{"compound": "zinc-blende gallium monophosphide", "space_group": "F4̄3m", "system": "gallium-site indium, zero net charge", "method": "PBEsol", "on-site IFC of In (isotropic) [eV/Å²]": 10.2}